Simulation summary

gaseous RuCl(CO)3, name: tricarbonylchlororuthenium by ωB97X-D3(BJ) -> minimum Hirshfeld spin population on a single CO ligand 0.00, highest Hirshfeld spin population among the CO ligands 0.01
gaseous W(C6H6)(CO)3⁺, doublet, cation of: (benzene)tricarbonyltungsten by ωB97X-D3(BJ) -> minimum Hirshfeld spin population on a single CO ligand 0.05, highest Hirshfeld spin population among the CO ligands 0.11